Ge1 Hf2 O8 Si1 (No. 82) by LAK -> calculated smallest direct gap 5.648 eV
As1 Ca1 I1 Sr1 (No. 25) by HSE03 -> calculated smallest direct gap 1.532 eV